At the r2SCAN+rVV10 level, SiH2(NHtBu)2 adsorbed on bare GaAs(110) (coverage 0.55 per nm², intact) shows a sum of the net atomic Bader charges over the adsorbate of 0.05 e and a ΔE_vac on adsorption of -0.77 eV.
At the rev-vdW-DF2 level, CH2 on Ru(0001) with 3.1 Me-amd nm⁻² preadsorbed (1.59 nm² cell, Me-amd: N,N'-dimethylacetamidinate) shows a Bader net charge Q_ads of -0.50 e, a work function change upon adsorption, ΔΦ of -0.01 eV and a largest harmonic frequency of the adsorbed species of 2911 cm⁻¹.
According to rev-vdW-DF2, SiH2I2 adsorbed on Ru/Si-terminated CsCl-type RuSi(110) precovered with 12.3 F per nm² (0.97 nm² cell) (remark: the surface itself rearranges; the layer rearranges into a lower form than its reference; an adsorbed state may be short-lived; it may split as it lands; the layer has a lower arrangement that the search missed; may include a further rebuilding of the surface) has a Bader net charge Q_ads of 0.23 e, a work function change upon adsorption, ΔΦ of -0.59 eV and a largest harmonic frequency of the adsorbed species of 2222 cm⁻¹.